Compound; System; Theory; Remark; log10 of the net turnover frequency in s⁻¹ at 150 °C, neglecting competing reactions; log10 of the net turnover frequency in s⁻¹ at 250 °C, neglecting competing reactions; log10 of the net turnover frequency in s⁻¹ at 350 °C, neglecting competing reactions; log10 of the net turnover frequency in s⁻¹ at 450 °C, neglecting competing reactions
pristine W(110); reaction MoO2Cl2 → MoO2Cl* + Cl*, in-plane cell area 1.13 nm², pressure of the gas 10 Pa; transition-state theory on rev-vdW-DF2//r2SCAN+rVV10; "this method missed its lab check on sticking probabilities; an upper limit; no saddle was found; the adsorbed molecule has a nearly broken bond"; 4.3; 4.2; 4.2; 4.1